Simulation summary

r2SCAN meta-GGA predicts that tetragonal LaRuIrP2 (P4/nmm) has an a-axis lattice constant of 4.226 Å, a unit cell dimension c of 9.507 Å, a ρ of 9.667 g cm⁻³, a mean nearest-neighbor separation of 2.536 Å and a shortest interatomic distance d_min of 2.365 Å.
r2SCAN meta-GGA gives the point defect Ag_Ca in kutnahorite (CaMnC2O6) (1 in 4) an a-axis lattice constant of 4.867 Å, a unit cell dimension c of 16.22 Å, an average of the 6 shortest interatomic distances from the doping site of 2.454 Å and a per-atom volume change ΔV/V0 of -1.200 %.
r2SCAN meta-GGA predicts that the point defect Ti_Sc (next to 10 Al and 3 Cu) in orthorhombic Sc2PdCuAl4 (Amm2) (1 in 8) has an a-axis lattice constant of 6.626 Å, a unit-cell parameter b of 4.135 Å, a unit cell dimension c of 9.672 Å, an average of the 13 shortest interatomic distances from the doping site of 2.984 Å and a per-atom volume change ΔV/V0 of -1.115 %.
r2SCAN meta-GGA gives the point defect Zr_Al in purple plague (gold dialuminide) (1 in 32) an a-axis lattice constant of 6.034 Å, an average of the 4 shortest interatomic distances from the doping site of 2.700 Å and a per-atom volume change ΔV/V0 of 1.202 %.
DFT (PBEsol) gives DyAl3C3 (P63/mmc) an a-axis lattice constant of 3.405 Å and a unit cell dimension c of 17.12 Å.
r2SCAN meta-GGA gives the point defect Hg_Au (site 2 of 5) in tetragonal Au12Ag3Al (P4/mmm) (1 in 24) an a-axis lattice constant of 4.180 Å, a unit cell dimension c of 15.93 Å, an average of the 12 shortest interatomic distances from the doping site of 2.886 Å and a per-atom volume change ΔV/V0 of 0.775 %.
HSE06 hybrid DFT predicts that monoclinic CaCoTeO5 (C2/c) has an a-axis lattice constant of 6.850 Å, a unit-cell parameter b of 9.242 Å, a unit cell dimension c of 7.468 Å, a ρ of 4.805 g cm⁻³, a mean nearest-neighbor separation of 1.969 Å and a conventional unit-cell parameter β of 116.3 deg.
r2SCAN meta-GGA gives Cd substituting for In in InNbO4 (C2/m) (1 in 6) an a-axis lattice constant of 13.32 Å, a unit-cell parameter b of 3.903 Å, a unit cell dimension c of 6.982 Å, an average of the 6 shortest interatomic distances from the doping site of 2.265 Å and a per-atom volume change ΔV/V0 of 1.004 %.
DFT (PBEsol) gives Ni3Sn-type UPt3 an a-axis lattice constant of 5.670 Å, a unit cell dimension c of 4.962 Å, a ρ of 19.79 g cm⁻³, a mean nearest-neighbor separation of 2.818 Å and a shortest interatomic distance d_min of 2.812 Å. Experimentally, it has a = 5.748, c = 4.898 Å (D0_19) and a density of 19.4 g/cm³ (hexagonal, from lattice parameters).
r2SCAN meta-GGA gives the point defect Au_Mg in orthorhombic MgZn3Si2O8 (Imm2) (1 in 4) an a-axis lattice constant of 5.638 Å, a unit-cell parameter b of 5.862 Å, a unit cell dimension c of 8.388 Å, an average of the 4 shortest interatomic distances from the doping site of 2.187 Å and a per-atom volume change ΔV/V0 of 1.391 %.
r2SCAN meta-GGA predicts that monoclinic YAgS2 (C2) has an a-axis lattice constant of 6.834 Å, a unit-cell parameter b of 4.068 Å, a unit cell dimension c of 6.509 Å, a ρ of 4.873 g cm⁻³, a mean nearest-neighbor separation of 2.650 Å and a conventional unit-cell parameter β of 100.7 deg.
r2SCAN meta-GGA predicts that monoclinic Ba2ZnSn (P21/m) has an a-axis lattice constant of 7.062 Å, a unit-cell parameter b of 4.830 Å and a unit cell dimension c of 9.505 Å.
r2SCAN meta-GGA gives tetragonal indium orthotantalate (I41md) an a-axis lattice constant of 6.793 Å and a unit cell dimension c of 6.442 Å.
r2SCAN meta-GGA gives SiGe (Pmma) an a-axis lattice constant of 3.925 Å, a unit-cell parameter b of 3.929 Å and a unit cell dimension c of 16.64 Å.
r2SCAN meta-GGA gives B substituting for C (site 3 of 3) in Si3C (R3) (1 in 12) an a-axis lattice constant of 5.971 Å, a unit cell dimension c of 17.24 Å, an average distance from the impurity site to its closest neighbour of 1.729 Å and a per-atom volume change ΔV/V0 of 0.627 %.
r2SCAN meta-GGA gives monoclinic CsKGeF6 (C2) an a-axis lattice constant of 6.195 Å, a unit-cell parameter b of 10.73 Å, a unit cell dimension c of 5.666 Å, a ρ of 3.163 g cm⁻³, a mean nearest-neighbor separation of 2.036 Å and a mean bond length at the Ge site for 6-fold coordination of 1.815 Å.
r2SCAN meta-GGA gives In substituting for Pb (site 3 of 3) in Pb3TiSn2O9 (P3m1) (1 in 6) an a-axis lattice constant of 5.712 Å, a unit cell dimension c of 7.075 Å, an average of the 3 shortest interatomic distances from the doping site of 2.321 Å and a per-atom volume change ΔV/V0 of -0.114 %.
r2SCAN meta-GGA predicts that rhombohedral ordered GaP0.875As0.125 (R3) has an a-axis lattice constant of 9.511 Å and a unit cell dimension c of 11.64 Å.
DFT (PBEsol) gives the point defect Se_Si in modified spinel zinc orthosilicate (1 in 4) an a-axis lattice constant of 5.735 Å, a unit-cell parameter b of 12.13 Å, a unit cell dimension c of 8.281 Å, an average of the 4 shortest interatomic distances from the doping site of 1.906 Å and a per-atom volume change ΔV/V0 of 3.521 %.
r2SCAN meta-GGA gives cubic ordered RuGe0.5Si0.5 (Fm-3m) an a-axis lattice constant of 5.925 Å.
r2SCAN meta-GGA predicts that orthorhombic Mo2RhNi (Pmmm) has an a-axis lattice constant of 2.684 Å, a unit-cell parameter b of 3.865 Å, a unit cell dimension c of 5.300 Å, a ρ of 10.68 g cm⁻³, a mean nearest-neighbor separation of 2.617 Å and a shortest interatomic distance d_min of 2.584 Å.
r2SCAN meta-GGA gives the point defect Pt_Al (site 3 of 3) in hexagonal WAl5 (P6322) (1 in 30) an a-axis lattice constant of 4.845 Å, a unit cell dimension c of 8.889 Å, an average of the 12 shortest interatomic distances from the doping site of 2.752 Å and a per-atom volume change ΔV/V0 of -0.171 %.
r2SCAN meta-GGA gives the point defect Re_Ni in trirutile-type nickel tantalate (1 in 4) an a-axis lattice constant of 4.782 Å, a unit cell dimension c of 8.976 Å, an average of the 6 shortest interatomic distances from the doping site of 2.070 Å and a per-atom volume change ΔV/V0 of 1.097 %.
r2SCAN meta-GGA predicts that Mg12PSe11 (R3m) has an a-axis lattice constant of 8.388 Å and a unit cell dimension c of 31.04 Å.
r2SCAN meta-GGA gives Ca3Ru4Ge4 (I-43m) an a-axis lattice constant of 7.559 Å.
r2SCAN meta-GGA gives the point defect Zr_Ta (site 2 of 2) in tetragonal Ti3Ta2NbRu6 (P4mm) (1 in 4) an a-axis lattice constant of 4.411 Å, a unit cell dimension c of 9.369 Å, an average of the 8 shortest interatomic distances from the doping site of 2.747 Å and a per-atom volume change ΔV/V0 of 0.823 %.
r2SCAN meta-GGA predicts that the point defect Cr_Cd in cadmium silicon diphosphide chalcopyrite (1 in 10) has an a-axis lattice constant of 5.699 Å, a unit cell dimension c of 10.37 Å, an average of the 4 shortest interatomic distances from the doping site of 2.445 Å and a per-atom volume change ΔV/V0 of -0.932 %.
r2SCAN meta-GGA gives cubic W3Ge (Pm-3n) an a-axis lattice constant of 4.963 Å.
HSE06 hybrid DFT gives Mn2SnF6 (P-31m) an a-axis lattice constant of 5.590 Å and a unit cell dimension c of 5.089 Å.
DFT (PBEsol) gives monoclinic ZnC4H2O4 (C2/c) an a-axis lattice constant of 7.199 Å, a unit-cell parameter b of 6.556 Å and a unit cell dimension c of 13.35 Å.
r2SCAN meta-GGA predicts that In substituting for Pb in SrPbSe2 (P4/mmm) (1 in 8) has an a-axis lattice constant of 4.394 Å, a unit cell dimension c of 6.215 Å, an average of the 6 shortest interatomic distances from the doping site of 3.047 Å and a per-atom volume change ΔV/V0 of -0.798 %.
r2SCAN meta-GGA predicts that the point defect Ir_Ru in L12 NbRu3 (1 in 24) has an a-axis lattice constant of 3.873 Å, an average of the 12 shortest interatomic distances from the doping site of 2.745 Å and a per-atom volume change ΔV/V0 of 0.081 %.